Calculations on one H2O molecule in amorphous InGaZnO4 (at one cell's lowest site, centred 2.05 Å from the nearest atom of the undisturbed glass, closest contact H to O 1.31 Å, at rest) with r2SCAN+rVV10 (remark: a learned potential made the glass; bonds of the glass change; for the intact gas, which may also react with the glass) yield a highest harmonic eigenfrequency of the guest with the glass immobilised of 3120 cm^-1, a 2nd highest harmonic normal-mode frequency of the gas species with the glass network fixed of 1880 cm^-1, a 3rd highest harmonic frequency of the guest (host atoms fixed) of 1540 cm^-1, a 4th highest harmonic vibrational wavenumber of the guest in the rigid glass of 1240 cm^-1, a 5th highest harmonic vibrational wavenumber of the guest in the rigid glass of 1010 cm^-1 and a 6th highest harmonic vibrational wavenumber of the guest in the rigid glass of 900 cm^-1.